Simulation summary

1. K3AlH6 (potassium hexahydridoaluminate) in P2_1/c: HSEsol formation energy -0.28 eV per atom
2. Nb3O6Y in P6_322: DFT-r2SCAN formation energy -3.00 eV per atom
3. Cs5Nb12O32 in C2/m: DFT-r2SCAN formation energy -2.81 eV per atom
4. antiperovskite InLa3N: DFT-PBEsol formation energy -0.92 eV per atom
5. Bi2O9PbTa2 in Cmc2_1: DFT-r2SCAN formation energy -2.26 eV per atom
6. Sc2CO in I41/amd: DFT-r2SCAN formation energy -2.13 eV per atom
7. Nb3In2C2 in P-3m1: DFT-r2SCAN formation energy -0.50 eV per atom
8. Mg3SeSi in R-3m: r²SCAN+rVV10 formation energy -0.65 eV per atom